First-principles data

Ca₂Pd₂In (C2/c) (r2SCAN structure, axes b < c < a) was studied in LAK, where its resistivity scaling figure of merit ρλ (constant-λ approximation, from orientation-averaged σ) equals 32.4 ×10⁻¹⁶ Ω m².